{"formula": "HgF2", "sg": "Fm-3m", "case": "(110) surface, 21.5 Å film", "xc": "r2SCAN", "calculated lowest direct bandgap [eV]": 1.511}
{"formula": "KFrCl2", "sg": "No. 166", "xc": "HSE06", "calculated lowest direct bandgap [eV]": 5.765}
{"formula": "H3CdSI3", "sg": "No. 1", "case": "two-dimensional structure, 2 layers", "xc": "r²SCAN+rVV10", "calculated lowest direct bandgap [eV]": 2.564}
{"formula": "AlGeP", "sg": "P3m1", "xc": "HSE06", "calculated lowest direct bandgap [eV]": 1.860, "hole effective mass (harmonic mean over directions) [m_e]": 0.196}
{"formula": "SnPb4S5", "sg": "No. 12", "xc": "N12-SX", "calculated lowest direct bandgap [eV]": 0.778}
{"formula": "(100)-oriented MgK2H4 surface", "sg": "No. 139", "case": "10.0 Å film", "xc": "HSE06", "calculated lowest direct bandgap [eV]": 3.401}
{"formula": "(001)-oriented GaNaAs surface", "sg": "No. 12", "case": "14.2 Å film", "xc": "PBEsol", "calculated lowest direct bandgap [eV]": 0.657}
{"formula": "K4CdBi2", "sg": "R-3m", "case": "(11-20) surface, 12.2 Å film", "xc": "PBEsol", "calculated lowest direct bandgap [eV]": 0.401}